DFT results

Formula & Symmetry & Functional & Smallest first-neighbour distance of potassium [Å] & Longest K–X distance (X = first-shell neighbor) [Å] \\
\hline
KHClI & Pm & r²SCAN & 3.296 & 3.540 \\
K2S2O5 & P21/m & HSE06 & 2.735 & 3.025 \\
K2NaH2F & Cm & r²SCAN & 2.589 & 2.819 \\